DFT results

formula, space group, system, method, relative energy vs. the Cm ordering with 42% heteroatomic pairs [meV/atom]
As1 Nb3 P2, "Cm, No. 8", Cm atomic arrangement with 50% mixed pairs, GGA-PBE, -0.654